First-principles data

Task: estimate the LDA result for monolayer Ga2Se3 in the α-In2Se3 structure (in a form with sixfold metals and the middle anion moved along a lattice vector, on the polar form's lattice) (remark: not checked against measurements; the gap closes away from the polar form, so it's sensitive to the k-mesh).
Answer: energy relative to the polar form 92.08 meV per 5-atom cell

Task: estimate the LDA result for monolayer Ga2S3 in the α-In2Se3 structure (in a form that is polar, but stacked as AbBaC, on the polar form's lattice) (remark: not checked against measurements).
Answer: energy relative to the polar form 8.45 meV per 5-atom cell